DFT results

| formula | symmetry | method | formation energy from the elements [eV per atom] |
|---|---|---|---|
| Cu2CrO4 (copper chromium oxide) | I41/amd | DFT (PBE) | -1.18 |
| TeS2 (tellurium disulfide) | C2 | r2SCAN+rVV10 | 0.05 |
| Mn2Ga2S5 (manganese gallium sulfide) | P-3m1 | DFT (r2SCAN) | -0.94 |
| PtTe (platinum telluride) | R-3m | DFT (PBE) | -0.34 |